Simulation summary

Compound; Symmetry; Functional; Remark; Energy of mixing from Mg5CdS3Se3 and Mg5CdTe3Se3 in the Pmm2 structure [meV/atom]
orthorhombic Mg₅CdTe₂SSe₃; Pmm2, #25; PET-OMat-S (machine-learned potential); doubtful: the cell and its end members may not have kept one structure; 14.98